compound	space group	case	theory	remark	surface energy [J/m2]
TiTaAl4	P2/m, no. 10	(100) surface plane, film 12.1 angstroms in thickness	PET-OMat-S (machine-learned potential)	-	1.65
wurtzite-derived magnesium germanium nitride	-	(100) surface plane, film 8.2 angstroms in thickness	WC	doubtful: it includes the strain energy of another functional's geometry	1.88
LiNbO3-type zinc metagermanate	-	(11-20) surface plane, film 7.6 angstroms in thickness	PBE+D3	doubtful: it includes the strain energy of another functional's geometry	1.26
PtNiGe2	Pmc21, no. 26	(010) surface plane, film 6.0 angstroms in thickness	PW91	doubtful: it includes the strain energy of another functional's geometry	1.69